{"formula": "ZnTe", "sg": "P63mc", "xc": "DFT (PBEsol)", "lowest optical phonon at the zone centre (negative if imaginary) [cm⁻¹]": 38.70}
{"formula": "ZnPbTe2", "sg": "P-4m2", "xc": "PET-MAD-S 1.6 (machine-learned potential)", "lowest optical phonon at the zone centre (negative if imaginary) [cm⁻¹]": 31.12}
{"formula": "ZrHfN2", "sg": "P4/mmm", "case": "(001)-plane biaxial strain: +2%", "xc": "DFT (PBE)", "lowest optical phonon at the zone centre (negative if imaginary) [cm⁻¹]": 162.3}
{"formula": "CrLiCsO4", "sg": "F-43m", "xc": "SevenNet-l3i5 (machine-learned potential)", "lowest optical phonon at the zone centre (negative if imaginary) [cm⁻¹]": -78.17}
{"formula": "ScLuLa2O6", "sg": "P-6m2", "case": "keeping the Y2LuScO6 lattice", "xc": "DFT (PBEsol)", "lowest optical phonon at the zone centre (negative if imaginary) [cm⁻¹]": 66.50, "mean electronic relative permittivity": 4.450, "long-wavelength refractive index (mean over directions)": 2.109, "birefringence (extraordinary less ordinary index)": -0.004}
{"formula": "SiGe", "sg": "R-3m", "case": "(11-20)-plane biaxial strain: -1.5%", "xc": "MACE-MPA-0 (machine-learned potential)", "lowest optical phonon at the zone centre (negative if imaginary) [cm⁻¹]": 81.81}
{"formula": "LiAuF6", "sg": "R-3", "case": "+1.6% biaxial strain in the (0001) plane, other dimensions held", "xc": "DFT (PBEsol)", "lowest optical phonon at the zone centre (negative if imaginary) [cm⁻¹]": 95.78}
{"formula": "9R Li", "case": "ε = +2% along [0001], all other strain components zero", "xc": "MEAM (force field)", "lowest optical phonon at the zone centre (negative if imaginary) [cm⁻¹]": 98.89}